DFT results

[LDA on r²SCAN+rVV10 geometries] a free-standing (0001) film of 6 cation layers cut from wurtzite (P63mc) GaN, 2×2 cell, with 1 × (OH⁻ added on the positive face and H⁺ added on the negative face) per 35 Å² cell (remark: not checked against measurements; unsure, as the film's gap is nearly or fully closed in r2SCAN+rVV10; without spin, though a triplet is lower in r2SCAN+rVV10; it may have no barrier to the lower form; sensitive to the arrangement of H; only metastable): E_vac(P+ face) − E_vac(P− face) = -2.29 eV
[PBE0-D3(BJ)//ωB97X-D3(BJ)] gas-phase ligand exchange Rh(EtCp)(chd) + AlCl3 → Rh(chd)Cl + Al(EtCp)Cl2, chd: 1,3-cyclohexadiene (remark: not checked against measurements): 298 K reaction enthalpy = 127.4 kJ/mol
[PBEsol on HSE06 geometries] α-Al2O3 (space group R-3c), interstitial Mo, charge +1, spin 1/2, about Ci symmetry, nucleus: O with 4 Al at 1.88 to 2.14 Å and 1 Mo at 2.12 Å, 2.12 Å from the atom with the most spin, mean of 2 alike: isotropic part of the ¹⁷O hyperfine tensor = 2.08 MHz, A_dip(¹⁷O) (A∥ = A_iso + 2A_dip) = -4.15 MHz, oxygen-17 quadrupole coupling constant (QCC) = 1.72 MHz, Voronoi atomic spin population ρ = 0.038 electrons
[optB86b-vdW on r²SCAN geometries] orthorhombic Si2Ti (space group Cmcm, orthorhombic), chromium diffusing interstitially, a < c < b (remark: not checked against measurements): barrier to migration parallel to the (010) plane = 3.29 eV, upper-bound activation energy for migration in three dimensions = 3.68 eV, highest saddle-point energy along the Cr diffusion path relative to bulk Cr = 5.11 eV
[HSE06-D3(BJ)//r²SCAN+rVV10] hydroxylated (110) face of rutile SnO2 with 4.7 terminal OH and 4.7 bridging OH per nm², reaction O-H* + SnCl2 → O-SnCl* + HCl (first ligand exchange), A = 1.29 nm² per surface cell (remark: not checked against measurements; sensitive to the slab's thickness): net reaction energy including product desorption, from separated reactants to separated products = -0.16 eV, ΔE_rxn from the separated reactants to the separated products, at the most favourable site found = -0.57 eV, pre-desorption reaction energy, from separated reactants to adsorbed products = -0.70 eV, desorption energy of the gaseous product = 0.54 eV
[DFT-r2SCAN] amorphous In-Ga-Zn oxide (In:Ga:Zn = 1:4:1), H atom (neighbours Ga at 1.73 Å (which has 4 O), In at 2.04 Å (5 O); nearest O at 2.60 and 2.83 Å) at an O vacancy holding two H (charge +2; as one H on metal and a hydroxyl; the missing O was bonded to 1 In, 1 Ga and 1 Zn; nearest metals Ga at 2.0 Å, In at 2.2 Å, Zn at 2.2 Å, Ga at 3.2 Å and Ga at 3.8 Å) (remark: such values missed their lab check, which had only other elements; a learned potential made the glass): nuclear quadrupole coupling constant C_Q of ²H = 0.054 MHz, electric-field-gradient (EFG) asymmetry η = 0.24
[DFT-PBEsol] amorphous Ni60Al15N25, melt-quenched, begun with parallel moments (remark: some light atoms bonded to each other; a learned potential made the glass): g(E_F) = 0.58 states/(eV atom)
[HISS] HfO4Zr (space group Pc, monoclinic), complex of an yttrium-on-zirconium substitution and an oxygen vacancy (Y(Zr)–V(O)), O position, neighbour shell 1 Hf + 2 Zr averaging 2.11 Å, spin moment 0 μB at q = +1, 1 μB at q = 0 (remark: such values missed their lab check): PL band width W(0 K) for electron capture by the +1 state = 0.53 eV
[LAK on r²SCAN geometries] amorphous InZnO_x (In/Zn = 1/2), In atom (bonded to 6 O at 2.09 to 2.38 Å), melt-quench model no. 4, without defects (remark: such values missed their lab check, which had only other elements; a learned potential made the glass): ¹¹⁵In nuclear quadrupole coupling constant (C_Q) = 213 MHz
[PBEsol on HSE06 geometries] monoclinic HfO2 (space group P21/c), Si on Hf's site next to interstitial N, charge +2, spin 1/2, about C1 symmetry, nucleus: Hf with 7 O at 2.01 to 2.31 Å, 3.18 Å from the atom with the most spin: Voronoi atomic spin population ρ = 0.015 electrons
[DFT-r2SCAN] hexagonal La2O3, complex of a hafnium-on-lanthanum substitution and an oxygen vacancy (Hf(La)–V(O)), charge state +3, at the O site coordinated by 4 La at 2.37–2.45 Å: O Bader charge (mean of 2 atoms, 1.8 Å from defect centre) = -1.38 e, Bader charge on a single O atom at 1.9 Å from the defect centre = -1.38 e, O Bader charge (mean of 3 atoms, 3.1 Å from defect centre) = -1.41 e, Bader charge on a single La atom at 3.1 Å from the defect centre = 2.08 e, La Bader charge (mean of 2 atoms, 3.2 Å from defect centre) = 2.08 e, O Bader charge (mean of 3 atoms, 3.9 Å from defect centre) = -1.43 e
[rev-vdW-DF2//r²SCAN+rVV10] hydroxylated α-cristobalite SiO2(101) (single silanols, 4.9 OH/nm²), reaction O-SiH2(NHtBu)* + iPrOH → O-SiH2(OiPr)* + tBuNH2 (co-reactant's ligand exchange; following O-H* + SiH2(NHtBu)2 → O-SiH2(NHtBu)* + tBuNH2; the grafted Si is bonded to one O of the surface), in-plane supercell area of 1.63 nm² (remark: not checked against measurements): pre-reaction adsorption energy (negative = energetically favorable) = -0.84 eV, reaction energy after byproduct desorption, relative to the separated reactants = -0.14 eV, energy of the separated products relative to the separated reactants for the best site identified = -0.30 eV
[rev-vdW-DF2] single Ti adatom on uncoated TaC(100) (remark: the same calculation in r2SCAN+rVV10 missed its lab check on metal adatoms; functionals disagree on its spin): adatom adsorption energy, E_ads = E(slab+atom) − E(slab) − E(atom) = -3.978 eV
[r²SCAN+rVV10 on rev-vdW-DF2 geometries] Ta(110) (clean surface), ordered monolayer of the carboxylic acid C12H25NO2 (R-COOH → RCOO* + ½ H2, R = 11-aminoundecyl), molecular coverage 3.72 nm⁻², 2 per periodic cell (remark: not checked against measurements): surface work function prior to functionalisation = 5.01 eV
[DFT-r2SCAN] F-43m BAs with [Sn_B] = 1.1×10²¹ cm⁻³ (3.12% of B sites), periodically repeated neutral dopants, lattice constants fixed at the undoped r2SCAN values (remark: the same calculation in HSE06 missed its lab check): Δm*_opt/m*_opt due to SOC (rigid-band undoped host, same electron count) = 0.0 %
[DD-RSH-CAM] HfSiO4 (space group I41/amd), Ru on Si's site (remark: a further charge may be stable): lowest stable charge state = -4 e